First-principles data

Calculations on a Zn atom (bonded to 4 O; 2.81 Å from the defect) at interstitial H (charge +1; as a hydroxyl; nearest metals Zn at 2.4 Å, Zn at 2.5 Å, Zn at 2.6 Å, Zn at 2.8 Å and Zn at 2.8 Å) in non-crystalline Ga-Zn oxide of metal composition Ga:Zn = 1:5 with r²SCAN (remark: not checked against measurements; a learned potential made the glass; without the cell's charged background, about 0.2 eV higher per unit of positive charge; with the core hole its sign may differ) yield a Zn 1s XPS binding energy shift (initial-state approximation) referenced to the mean of all Zn sites in the defect-free film of 0.17 eV and an initial-state zinc 1s core-electron binding energy minus that of the same atom without the defect of 0.13 eV.